First-principles data

1. Pd2Cu3Au (P4/mmm, #123): r2SCAN meta-GGA reflectivity (450 nm) 55 %, reflectivity (550 nm) 61 %, reflectivity (633 nm) 65 %, reflectivity (650 nm) 66 %